Calculated properties

rhombohedral Ti$_{2}$O$_{3}$(11$\bar{2}$0) on tetragonal PbTiO$_{3}$(100) by r2SCAN+rVV10 (remark: this method failed a lab check: work of separation) -> ideal work of separation 1.74 J/m²
cubic Al(111) on hexagonal Ho(0001) by r2SCAN+rVV10 -> ideal work of separation 2.66 J/m², d$_{min}$ (film–substrate) 2.88 Å, work function of the film minus that of the substrate 0.783 eV
hexagonal YSi$_{2}$(11$\bar{2}$0) on trigonal Zr$_{5}$Te$_{6}$(11$\bar{2}$0), fit 2 by r2SCAN+rVV10 -> ideal work of separation 1.45 J/m², d$_{min}$ (film–substrate) 2.62 Å, work function of the film minus that of the substrate 0.150 eV
cubic CdSe(110) on tetragonal ZnIn$_{2}$Te$_{4}$(100), fit 2 by r2SCAN+rVV10 -> ideal work of separation 0.224 J/m², d$_{min}$ (film–substrate) 2.57 Å, interfacial dipole -0.226 eV
cubic FeRh(100) on cubic Au(100), fit 3 by r2SCAN+rVV10 -> ideal work of separation 3.97 J/m², d$_{min}$ (film–substrate) 2.72 Å, work function of the film minus that of the substrate -1.47 eV
P6/mmm TiB2(10-12) on Pbca PdSe2(001) by r2SCAN+rVV10 (remark: this method failed a lab check: work of separation) -> ideal work of separation 2.74 J/m²
P4/nmm SrHCl(001) on Fm-3m SrS(100) by r2SCAN+rVV10 -> ideal work of separation 0.738 J/m², d$_{min}$ (film–substrate) 2.83 Å, interfacial dipole 0.990 eV
Sr-ended SrSnO$_{3}$(010)–Ru(0001) interface by r2SCAN+rVV10 (remark: this method failed a lab check: a work of adhesion's change between two substrates) -> ideal work of separation 0.950 J/m², min(W$_{sep}$, 2γ_metal) 0.947 J/m², contact angle (CA) 135 °
trigonal BaSb$_{2}$O$_{6}$(11$\bar{2}$0) on tetragonal SnO$_{2}$(101) by r2SCAN+rVV10 -> ideal work of separation 1.45 J/m², d$_{min}$ (film–substrate) 2.05 Å, interfacial dipole -1.06 eV
tetragonal Co$_{2}$B(101) on hexagonal WN(0001) by r2SCAN+rVV10 -> ideal work of separation 6.27 J/m², d$_{min}$ (film–substrate) 2.24 Å, work function of the film minus that of the substrate -0.796 eV
tetragonal TaBO$_{4}$(100) on tetragonal ZnSnP$_{2}$(101) by r2SCAN+rVV10 -> ideal work of separation 1.05 J/m², d$_{min}$ (film–substrate) 2.01 Å, interfacial dipole 0.426 eV
orthorhombic KAs(001) on hexagonal GdInO$_{3}$(10$\bar{1}$0) by r2SCAN+rVV10 -> ideal work of separation 0.953 J/m², d$_{min}$ (film–substrate) 2.45 Å, interfacial dipole -1.96 eV
rhombohedral Sr$_{3}$V$_{2}$O$_{8}$(0001) on cubic BaSnO$_{3}$(100) by r2SCAN+rVV10 -> ideal work of separation 1.34 J/m², d$_{min}$ (film–substrate) 2.07 Å, interfacial dipole -2.27 eV
rhombohedral Zr$_{3}$O(10$\bar{1}$1) on tetragonal Ba$_{2}$OTe(001) by r2SCAN+rVV10 (remark: this method failed a lab check: work of separation) -> ideal work of separation 1.09 J/m²
K(110) on N-ended Ta2N(0001) (ε-Fe2N structure) by r2SCAN+rVV10 -> ideal work of separation 1.05 J/m², min(W$_{sep}$, 2γ_metal) 0.265 J/m², contact angle (CA) 0 °, interface spacing 2.19 Å
monoclinic PrNbO$_{4}$(22$\bar{1}$) on cubic CaF$_{2}$(111) by r2SCAN+rVV10 -> ideal work of separation 1.32 J/m², d$_{min}$ (film–substrate) 2.07 Å, interfacial dipole 1.03 eV
orthorhombic BaZnF$_{4}$(010) on cubic InP(110) by r2SCAN+rVV10 -> ideal work of separation 0.690 J/m², d$_{min}$ (film–substrate) 2.33 Å, interfacial dipole -1.15 eV
orthorhombic SrZnO$_{2}$(001) on hexagonal MoSe$_{2}$(0001) by r2SCAN+rVV10 -> ideal work of separation 0.551 J/m², d$_{min}$ (film–substrate) 2.99 Å, interfacial dipole -0.260 eV
hexagonal AlB$_{2}$(10$\bar{1}$2) on orthorhombic As$_{2}$O$_{5}$(100) by r2SCAN+rVV10 (remark: this method failed a lab check: work of separation) -> ideal work of separation 5.17 J/m²
P42/m La2Pd2O5(110) on C2/m Ga2O3(100) by r2SCAN+rVV10 -> ideal work of separation 1.10 J/m², d$_{min}$ (film–substrate) 1.90 Å, interfacial dipole -1.18 eV
P2/c InTaO4(110) on F-43m BN(110) by r2SCAN+rVV10 -> ideal work of separation 1.83 J/m², d$_{min}$ (film–substrate) 1.48 Å, interfacial dipole -1.52 eV
P42/nmc ZrO2(001) on P2/c ZnWO4(110) by r2SCAN+rVV10 -> ideal work of separation 1.11 J/m², d$_{min}$ (film–substrate) 1.97 Å, interfacial dipole -0.660 eV
orthorhombic BiInO$_{3}$(010) on orthorhombic LaYO$_{3}$(100) by r2SCAN+rVV10 -> ideal work of separation 2.27 J/m², d$_{min}$ (film–substrate) 2.11 Å, interfacial dipole 0.734 eV
cubic PdCu$_{3}$(110) on orthorhombic NiSi(111) by r2SCAN+rVV10 -> ideal work of separation 3.74 J/m², d$_{min}$ (film–substrate) 2.30 Å, work function of the film minus that of the substrate -0.0813 eV